Calculated properties

Compound & Symmetry & System & Method & Remark & Result \\
\hline
Mn-Co-Al compound Mn$_{2}$Co$_{3}$Al & Cmmm, orthorhombic & - & r2SCAN & - & lowest optical-branch frequency at the BZ center (negative for an imaginary mode) 154.0 cm-1 \\
ScInGaN$_{3}$ (scandium indium gallium nitride) & P3m1, trigonal & -0.75% uniaxial strain along [0001] & PBE0 & - & calculated energy gap 3.54 eV \\
Ba$_{2}$AlGa$_{3}$Se$_{8}$ (barium aluminum gallium selenide) & Pm, monoclinic & - & PBEsol & - & average ε$_{∞}$ 6.130; orientationally averaged refractive index in the long-wavelength limit 2.476 \\
Sc$_{2}$SnSi$_{3}$O$_{11}$ & P1, triclinic & - & r2SCAN+rVV10 & - & average electron effective mass 0.77 m_e \\
Mg$_{2}$TiGeSe$_{6}$ & R3, rhombohedral & - & LDA & doubtful: it includes the strain energy of another functional's geometry & formation energy from the elements -0.80 eV/atom \\
Ba3Lu4O9 & R32 & - & r2SCAN & - & unit cell dimension a 5.999 Å; lattice parameter c 24.89 Å; mass per unit volume 8.063 g cm⁻³; mean nearest-neighbour distance 2.269 Å \\
PtCoSi (platinum cobalt silicide) & P4/nmm, tetragonal & - & HSE06 & - & density of states N(E) averaged over approximately E$_{F}$ ± 0.2 eV 0.361 states/eV per atom \\
Zr2Fe2Al & Immm & +1.5% uniaxial strain along [100] & LDA & - & density of states N(E) averaged over approximately E$_{F}$ ± 0.2 eV 0.758 states/eV per atom \\
BeZn$_{3}$Te$_{4}$ (beryllium zinc telluride) & P$\bar{4}$3m, cubic & +3% biaxial strain in the (001) plane, other dimensions held & PBEsol & without LO-TO splitting & highest phonon wavenumber at q = 0 (without LO–TO splitting) 389 cm-1 \\
Pb$_{3}$HgSe$_{4}$ (lead mercury selenide) & P4/mmm, tetragonal & - & GFN1-xTB (tight binding) & - & elastic constant C$_{44}$ 18.58 GPa; Poisson's ratio (Voigt–Reuss–Hill average) 0.288; longitudinal sound speed in the polycrystalline material 3.951 km/s; shear sound speed (polycrystalline) 2.156 km/s; Debye temperature from elastic constants 243.4 K \\
MgCd4Te5 & R3m & +1.5% uniaxial strain along [1-100] & PBEsol & - & cell volume per atom 34.2 Å³ per atom \\
In5P2As3 & I-4m2 & - & r2SCAN+D3(BJ) & - & average electron effective mass 0.04 m_e \\
Sc$_{2}$AlF$_{9}$ (scandium aluminum fluoride) & P$\bar{3}$m1, trigonal & -0.8% biaxial strain in the (0001) plane & r2SCAN & - & strain along the (0001) plane normal 1.015 % \\
CaLaNi$_{2}$As$_{2}$ (calcium lanthanum nickel arsenide) & P$\bar{3}$m1, trigonal & - & vdW-DF-C09 & doubtful: it includes the strain energy of another functional's geometry & formation energy from the elements -0.95 eV/atom \\
NbV$_{3}$CN$_{3}$ & P3m1, trigonal & on the lattice of NbW3CN3 & r2SCAN+D3(BJ)-ATM & doubtful: the average over energy may be far from the value at the Fermi level itself, and can even change the other way & density of states N(E) averaged over approximately E$_{F}$ ± 0.2 eV 0.527 states/eV per atom \\
GePb$_{3}$C$_{3}$Sn & Pmm2, orthorhombic & - & r2SCAN+rVV10 & - & density of states N(E) averaged over approximately E$_{F}$ ± 0.2 eV 0.154 states/eV per atom \\
WAs$_{2}$ (tungsten arsenide) & C2/m, monoclinic & +3% uniaxial strain along [010], other dimensions held & LDA & - & density of states N(E) averaged over approximately E$_{F}$ ± 0.2 eV 0.438 states/eV per atom \\
HfZrTiS6 & R3 & - & HISS & - & calculated energy gap 1.72 eV \\
Ba-Zn-In compound BaZnIn$_{3}$ & I$\bar{4}$m2, tetragonal & - & PBEsol & without LO-TO splitting & highest phonon wavenumber at q = 0 (without LO–TO splitting) 157 cm-1 \\
15R-SiC & R3m, rhombohedral & -0.8% biaxial strain in the (11-20) plane & vdW-DF-C09 & - & strain energy E$_{s}$ 2.302 meV per atom; mean in-plane stress (negative in compression) -4.401 GPa \\
AgAuCdSiS4 & I-4 & - & HSE06 & - & calculated smallest valence-to-conduction band gap at the same k-point 1.729 eV; directionally averaged hole effective mass (harmonic mean) 0.862 m_e \\
NaMgAuF6 & P312 & - & HSE06 & doubtful: a missing or small moment may come from starting with too little spin, or none & density of states N(E) averaged over approximately E$_{F}$ ± 0.2 eV 1.044 states/eV per atom \\
wurtzite CdSe & P63mc & +1.6% biaxial strain in the (11-20) plane & PET-OMAD-S (machine-learned potential) & - & strain energy E$_{s}$ 3.026 meV per atom; mean in-plane stress (negative in compression) 1.113 GPa \\
InGa$_{3}$P$_{2}$As$_{2}$ & R3m, rhombohedral & - & HSE06 & - & unit cell dimension a 4.010 Å; lattice parameter c 39.56 Å; mass per unit volume 4.845 g cm⁻³; mean nearest-neighbour distance 2.435 Å; d$_{min}$(P–first shell) 2.370 Å; largest P–ligand distance in the first coordination shell 2.549 Å \\
BaPdSnSi$_{2}$ (barium palladium tin silicide) & I4mm, tetragonal & +4.5% shear strain between [001] and [110] & r2SCAN & - & density of states N(E) averaged over approximately E$_{F}$ ± 0.2 eV 0.345 states/eV per atom; strain energy E$_{s}$ 6.707 meV per atom; shear component of the stress tensor 2.098 GPa \\
Mo$_{2}$GeN & P6$_{3}$/mmc, hexagonal & - & HSE06 & - & formation energy from the elements 0.02 eV/atom \\
ordered AlAs$_{0.25}$Sb$_{0.75}$ & P3m1, trigonal & +1.5% uniaxial strain along [0001] & PBE0 & - & calculated smallest valence-to-conduction band gap at the same k-point 1.568 eV \\
Hf3TaSe6Te2 & P2/m & - & rVV10 & - & cell volume per atom 26.4 Å³ per atom \\
Hf-Ta-Sn compound Hf$_{2}$TaSn & Cmcm, orthorhombic & - & MACE-MPA-0 (machine-learned potential) & - & formation energy from the elements -0.20 eV/atom \\
AuCu$_{6}$Si (gold copper silicide) & P$\bar{6}$m2, hexagonal & - & r2SCAN & - & phonon-limited in-plane resistivity ρ$_{ab}$ at 300 K 11.56 μΩ-cm; phonon-limited resistivity along the c axis at 300 K 6.710 μΩ-cm; λ 0.282; mean free path l$_{e}$ of conduction electrons at 300 K 13.65 nm \\
delta-Pd$_{2}$Al$_{3}$ & - & -1% biaxial strain in the (11-20) plane & HSE06 & without LO-TO splitting & highest phonon wavenumber at q = 0 (without LO–TO splitting) 348 cm-1 \\
SrAuCuSi$_{2}$ (strontium gold copper silicide) & I$\bar{4}$m2, tetragonal & - & PBEsol & - & lowest optical-branch frequency at the BZ center (negative for an imaginary mode) 73.00 cm-1 \\